Crystal; Symmetry; Case; Functional; Result
Au2Bi3; P63/mmc, #194; (10-10) surface plane, another cut; r²SCAN+rVV10; surface energy 0.7 J/m2
BiGeC2NH8S4; P21, #4; -; HSE; "density-of-states mass of the holes in HSE06 4.83 mₑ; complexity factor of the holes in HSE06 3.2; hole mass in HSE06, in the lightest direction 1.31 mₑ; least vertical distance from the holes' band to the next, near its edge, in HSE06 0.08 eV; assured complexity factor of the holes in HSE06 3.2; assured density-of-states mass of the holes in HSE06 4.83 mₑ"
Sr5Ga6O14; P21/c, #14; -; HSE; computed least direct gap 4.76 eV
(OF2)(PF5); C2/m, #12; -; r²SCAN+rVV10; "density 2.55 g/cm³; energy above competing phases 34 meV/atom; cohesive energy 3.29 eV/atom"
Ta2Ru4ZnSn; Fd-3m; -; HSE; "computed least direct gap 0.36 eV; density 13.11 g/cm³; energy above competing phases -137 meV/atom"
Fe3Ni; P4/mmm, #123; (112) surface plane; r²SCAN; work function 4.2 eV
Gd2Mo2O7; I41/a, #88; -; r²SCAN+U; volume 13 Å³/atom
HfTiN2; I41/amd, #141; -; GGA-PBEsol; formation energy -1.9 eV/atom
ZnBe3Te4; P-43m, #215; temperature: 300; HSE; "lattice thermal conductivity in its best direction at 300 K by the Boltzmann equation in HSE06 25.66 W/(m K); mean lattice thermal conductivity with one isotope of each element at 300 K by the Boltzmann equation in HSE06 29.16 W/(m K); share of the heat-carrying phonons' scattering that is by four-phonon collisions at 300 K by the Boltzmann equation in HSE06 8.0 %; free path beyond which half of the heat is carried at 300 K by the Boltzmann equation in HSE06 160.7 nm; lattice thermal conductivity along a at 300 K by the Boltzmann equation in HSE06 25.66 W/(m K); lattice thermal conductivity along b at 300 K by the Boltzmann equation in HSE06 25.66 W/(m K)"
DyMgB4; Cmmm; (131) surface; r²SCAN; work function 3.6 eV
Ca4NdO5; I4/m, #87; -; r²SCAN; "shear modulus 80 GPa; Young's modulus 198 GPa"
LiPdBi; P63/mmc, #194; -; r²SCAN; "density 9.19 g/cm³; energy above competing phases 21 meV/atom; cohesive energy 3.09 eV/atom; states at Fermi level 0.33 per eV per atom"
Na2BiTi2TaO3F12; Cc; -; r²SCANh; static dielectric constant 18
Na2TiSe3; C2/m, #12; -; r²SCAN+rVV10; "density 4.17 g/cm³; energy above competing phases -24 meV/atom; cohesive energy 3.90 eV/atom"
Mo2Ga2C; P63/mmc, #194; -; r²SCAN; "product of λ and the phonons' mean square energy in r2SCAN, with any correction for spin-orbit coupling 403 meV²; logarithmic mean energy of the phonons that couple in r2SCAN, with any correction for spin-orbit coupling 23.3 meV"
ScZr3Pd4Pt8; I4/mmm, #139; -; r²SCAN; "density 14.86 g/cm³; energy above competing phases -23 meV/atom; states at Fermi level 0.13 per eV per atom"
AgReO4; I41/a, #88; -; DD-r²SCANH with spin-orbit coupling; excess of the least direct gap over the band gap by DD-r2SCANH 0.15 eV
CsRb3CaP; P4/nmm, #129; -; r²SCAN; computed band gap 0.0 eV
VSi2O2N3; Cmcm, #63; -; r²SCAN; formation energy -1.5 eV/atom
osarsite (OsAsS); P21/c; temperature: 800; r²SCAN+rVV10; lattice thermal conductivity along c at 800 K by the Boltzmann equation in r2SCAN 14.29 W/(m K)
KTmO2; P63/mmc, #194; wavelength: 213, thickness: 1200, diameter: 40, bias: 3, gap: HSE06, bands: semilocal; AMSET (on r²SCAN's bands); "mobility of electrons in the photodiode 45.2 cm²/(V s); mobility of holes in the photodiode 7.0 cm²/(V s)"
SnMoO4; Pnna, #52; -; r²SCAN; "density 5.54 g/cm³; energy above competing phases 116 meV/atom; cohesive energy 5.25 eV/atom"
Cd5Zn22O27; Imm2, #44; -; PBE0; magnetic moment 0.0 μB/atom
Li3Hf3Ta2Co5Ge5; C2, #5; -; r²SCAN+rVV10; magnetic moment 0.0 μB/atom
T2-W5SiB2; -; -; r²SCAN; formation energy -0.3 eV/atom
Na2S; P63/mmc; -; HSE06+D3; computed band gap 3.3 eV
CuAuTe; Pnma; -; r²SCAN; "shear modulus 16 GPa; Young's modulus 44 GPa"
IrGaSi6; R-3, #148; (12-32) surface plane; r²SCAN; surface energy 1.3 J/m2
TlTe3; Im-3m, #229; -; G0W0@r²SCAN; "lifetime of electrons at 2 eV by G0W0 4.6 fs; inelastic mean free path of electrons at 2 eV by G0W0 5.0 nm; inelastic mean free path of electrons at 5 eV by G0W0 2.5 nm; lifetime of holes at 2 eV by G0W0 5.5 fs; inelastic mean free path of holes at 2 eV by G0W0 5.0 nm"
In3SnO6; R3, #146; -; r²SCAN; "phonon-limited resistivity at 300 K along the best direction in r2SCAN 49.28 μΩ cm; ratio of the highest to the lowest resistivity by direction in r2SCAN 1.21; phonon-limited resistivity at 77 K by Ziman's formula in r2SCAN 5.52 μΩ cm; rise of the phonon-limited resistivity with temperature at 300 K in r2SCAN 0.408 % per K; Drude lifetime of the electrons at 300 K in r2SCAN 7.9 fs; plasma energy in r2SCAN 3.44 eV"
InSn2SbO8; C2/c; -; TASK; computed band gap 2.7 eV
Si17C18; Cm, #8; -; DD-RSH-CAM; computed band gap 3.0 eV